Q: What does HSE06 ΔSCF on r²SCAN geometries give for an yttrium atom occupying a silicon lattice site (Y(Si)) in alpha-quartz silicon dioxide (charge -1, atom: Si with 4 O at 1.57 to 1.64 Å, 3.3 Å from the defect) (remark: such values missed their lab check; the frozen core may make Si's shifts 10 to 20% too large)?
A: The core-level Si 2p binding-energy shift (relative to the perfect crystal) is -1.60 eV.

Q: What does DFT-HSE06 give for a magnesium atom occupying a silicon lattice site next to an oxygen atom occupying a nitrogen lattice site (Mg(Si)–O(N)) in beta-silicon nitride (charge 0, spin 1/2, on the N site with 3 Si at a mean 1.74 Å, about C1 symmetry, nucleus: Si with 4 N at 1.72 to 1.74 Å, 1.74 Å from the atom with the most spin, the lower in isotropic coupling's size of 2 such) (remark: the isotropic part lacks core polarization)?
A: The isotropic ²⁹Si hyperfine coupling a is 27.4 MHz and the axial ²⁹Si hyperfine coupling b (A∥ = a + 2b) is 0.38 MHz.

Task: estimate the scalar-relativistic CCSD(T) result for an isolated neutral Mg–Pt atom pair (lowest electronic state found, relative to the separate atoms) (remark: not checked against measurements).
Answer: interaction energy (0.6 Å apart) 764.0 eV, interaction energy (0.7 Å apart) 451.3 eV and interaction energy (0.8 Å apart) 278.0 eV

Q: What does harmonic transition-state theory on RPBE//rev-vdW-DF2 give for the reaction AlHI2* → AlI2* + H* on Al/Ir-terminated IrAl(110) (remark: a bond is so stretched that an adsorbate may be little more than its pieces)?
A: The log10 of the forward rate constant in s⁻¹ (200 °C) is 11.7, the log10 of the forward rate constant in s⁻¹ (300 °C) is 12.0 and the log10 of the forward rate constant in s⁻¹ (400 °C) is 12.2.

Q: What does RPBE on r²SCAN geometries give for a platinum atom occupying a zirconium lattice site (Pt(Zr)) in ZrN (zirconium mononitride) (Fm-3m) (remark: not checked against measurements)?
A: The solution energy (against bulk Pt and bulk Zr) is 5.04 eV.

Q: What does transition-state theory on r²SCAN+rVV10 give for bis(ethylcyclopentadienyl)ruthenium adsorbed on a full inhibitor layer of trichloro(propyl)silane (bound by Si(nPr)Cl3 → SiC3H7Cl2* + Cl*; 2.0 per nm²), less one molecule per cell, on clean Cu(111) surface (1.48 nm² cell) (remark: not checked against measurements; with estimated vibrations)?
A: The Arrhenius activation energy of molecular desorption (250 °C) is 1.17 eV, the log10 of the prefactor of molecular desorption in s⁻¹ (250 °C) is 18.2, the log10 of the rate constant of molecular desorption in s⁻¹ (150 °C) is 4.3, the log10 of the rate constant of molecular desorption in s⁻¹ (250 °C) is 7.0 and the log10 of the rate constant of molecular desorption in s⁻¹ (350 °C) is 8.8.

Task: estimate the r²SCAN+rVV10 result for calcium- and tantalum-codoped wurtzite AlN, with 33.3% and 16.7% of cation sites occupied, respectively (stress-free, one quasi-random Al24Ca16Ta8N48 cell, single domain) (remark: this method missed its lab check; uncertain, as one strain is very soft; functionals disagree widely).
Answer: piezoelectric constant d33 29.4 pm/V

Q: What does r²SCAN + T-matrix and Boltzmann transport give for an iron atom occupying a silicon lattice site (Fe(Si)) in 3C-silicon carbide (F-43m) (neutral) (remark: this method missed its lab check; may not be converged in the phonon mesh)?
A: The lattice thermal conductivity at 300 K (1e17 defects/cm³) is 504 W/(m K), the lattice thermal conductivity at 300 K (1e18 defects/cm³) is 496 W/(m K), the lattice thermal conductivity at 300 K (1e19 defects/cm³) is 441 W/(m K), the lattice thermal conductivity at 300 K (1e20 defects/cm³) is 290 W/(m K) and the lattice thermal conductivity at 300 K (1e21 defects/cm³) is 143 W/(m K).

Task: estimate the RPBE + defect scattering theory result for a cobalt atom occupying an aluminum lattice site (Co(Al)) in Al3Nb (niobium trialuminide) (I4/mmm) (the 4d Al site, D022 structure) (remark: not checked against measurements; only the initial slope, as a whole at.% may add far less; the functionals differ widely).
Answer: residual resistivity in the dilute limit (averaged over directions) 156 μΩ cm per at.%

Q: What does RPBE give for Va(Ir)-mediated Sn(Ir) diffusion in Ir (iridium) (path: the lowest for long-range travel) (remark: the same calculation in PBEsol missed its lab check)?
A: The migration volume (positive if pressure raises the barrier) is 3.5 Å³, the slope of the migration barrier with tensile biaxial strain in the (111) plane (minimum over orientations) is -142 meV/%, the slope of the migration barrier with tensile biaxial strain in the (111) plane (maximum over orientations) is -88 meV/%, the slope of the migration barrier with tensile strain under uniaxial stress along [100] (minimum over orientations) is -161 meV/% and the slope of the migration barrier with tensile strain under uniaxial stress along [100] (maximum over orientations) is 32 meV/%.

Q: What does HSE06 ΔSCF on r²SCAN geometries give for Nb on Hf's site in monoclinic HfO2 (P21/c) (charge +1, atom: Hf with 7 O at 2.04 to 2.22 Å, 3.9 Å from the defect) (remark: such values missed their lab check, which had only other elements; the frozen core may make Hf's shifts 10 to 20% too large)?
A: The core-level Hf 4f binding-energy shift (relative to the perfect crystal) is 0.30 eV.

Task: estimate the transition-state theory on optB88-vdW//r²SCAN+rVV10 result for the reaction Mo-[C3H7Si]* + MoCl5 → Mo-MoCl4* + [C3H7Si]Cl at a full inhibitor layer of trichloro(propyl)silane (bound by Si(nPr)Cl3 → SiC3H7* + 3 Cl*; 2.0 per nm²) on clean Mo(110) surface (1.54 nm² cell, gas at 10 Pa) (remark: not checked against measurements; other bonds change too; with estimated vibrations).
Answer: Arrhenius activation energy of desorption of the gaseous product (400 °C) 1.73 eV and log10 of the rate constant of desorption of the gaseous product in s⁻¹ (400 °C) 6.0

Q: What does a collision-limit estimate on CCSD(T)//PBE0-D3(BJ) give for the gas-phase reaction Pb(OH)2 → Pb(OH) + OH (remark: not checked against measurements)?
A: The log10 of an upper bound on the high-pressure rate constant in s⁻¹ (200 °C) is -18.9, the log10 of an upper bound on the high-pressure rate constant in s⁻¹ (300 °C) is -12.6 and the log10 of an upper bound on the high-pressure rate constant in s⁻¹ (400 °C) is -8.2.

Task: estimate the ωB97M-V/SMD//B3LYP-D4 result for the first transition state in the aqueous oxidation of the Ge-Ge bond of GeF3-GeH3 (a cluster model of germanium) by H2O2 (3 further explicit waters, etchant at 1 mol/L, multistep oxidation; at this point: Ge-O forms, Ge-Ge breaks and H transfer).
Answer: Ge-Ge Wiberg bond order (bond to the leaving group) 0.86, intrinsic atomic orbital charge on the central Ge 1.46 e and intrinsic atomic orbital charge on the leaving Ge 0.38 e

Q: What does ωB97X-D3(BJ) give for gaseous GeCpCl3 (name: trichloro(cyclopentadienyl)germane)?
A: The zero-point energy is 2.422 eV.

Task: estimate the RPBE on r²SCAN geometries result for an extra Pt atom in amorphous W2N (relaxed from the largest voids, mean over sites) (remark: the same calculation in r2SCAN missed its lab check; a learned potential made the glass; some hops end in hardly any well; single hops understate the barrier to diffusion).
Answer: barrier of the easiest single hop 2.19 eV and solution energy at the easiest hop's saddle (against bulk Pt) 2.39 eV

Task: estimate the r²SCAN+rVV10 result for the reaction SnCl2(g) → SnCl2* (addition to dangling bonds; the Sn atom bridges the two sites) at the two atoms of one dimer (bare Si and bare Si) on otherwise H-terminated Si(001)-(2×1) (2.36 nm² cell) (remark: one of the step's bonds has already formed).
Answer: zero-point correction to the adsorption energy before reaction 0.02 eV

Q: What does PBEsol ΔSCF on r²SCAN+rVV10 geometries give for a C atom (in C11H22HfN3; bonded to 2 C and Hf, and to Al and Ru of the surface) of reacted HfCp(NMe2)3 (split into C11H22HfN3 (on Al and Ru) and H (on Ru)) on clean (110) surface of RuAl (coverage 1.00 per nm²) (remark: not checked against measurements; other products may be lower)?
A: The core-level C 1s binding-energy shift (relative to C bonded to H, 2 C and Hf in gaseous HfCp(NMe2)3, after adding the adsorbate-free surface's work function) is -1.24 eV.

Task: estimate the DFT-r2SCAN result for interstitial C at the asymmetric 53° (12 -10 -2 3)/(-4 -6 10 13) grain boundary in hcp Ru (site ranked 90 of 123 from the most stable by a learned potential, 0.77 solute atoms per nm²).
Answer: shortest C-Ru distance 1.97 Å, Bader charge of the C solute -0.90 e and Voronoi volume of the C solute 8.2 Å³

Q: What does DFT-HSE06 give for interstitial H in a stack of monoclinic HfO2(010) between TiN(001) electrodes with 7.5 extra O per nm² (2.1 Å from the electrode's outer plane at interface 1, 9.4×10¹³ per cm²) (remark: one site in one model)?
A: The number of Bader electrons that the electrode gains from the defect is 0.45 and the Bader charge of the H atom is 0.64 e.

Task: estimate the DFT-PBEsol result for B-doped layered hexagonal AlN (16.7% of cation sites, layers held flat) (clamped to the wurtzite phase's (0001) plane at -1% biaxial strain, one quasi-random Al40B8N48 cell) (remark: not checked against measurements).
Answer: energy relative to the wurtzite film 392.3 meV per formula unit

Task: estimate the r²SCAN-D4/SMD//B3LYP-D4 with 12 explicit outer waters result for the aqueous equilibrium [In(H2O)6]³⁺ + C6H6NO6³⁻ ⇌ [In(C6H6NO6)(H2O)3] + 3 H2O (ligand, in any protonation state: nitrilotriacetate) (remark: the same calculation in ωB97M-V/SMD missed its lab check; the method's mean absolute error on like measurements is 1.9 log units).
Answer: log10 of the binding constant at 25 °C 23.7

Q: What does DFT-r2SCAN give for wurtzite AlN with Dy on 25% of the cation sites (stress-free, one quasi-random Al36Dy12N48 cell, single domain) (remark: the same calculation in r2SCAN+rVV10 missed its lab check)?
A: The piezoelectric constant d33 is 10.7 pm/V, the piezoelectric constant d31 is -4.7 pm/V, the piezoelectric constant d15 is -4.4 pm/V and the piezoelectric constant d33,f of a clamped film (along c) is 6.60 pm/V.

Task: estimate the DFT-PBEsol result for SrTiO3 with the perovskite structure ((001) film at -1% biaxial strain, space group I4cm) (remark: not checked against measurements).
Answer: lowest zone-center optical phonon (20-atom cell, no LO-TO splitting) 57 cm-1 and highest zone-center optical phonon (20-atom cell, no LO-TO splitting) 826 cm-1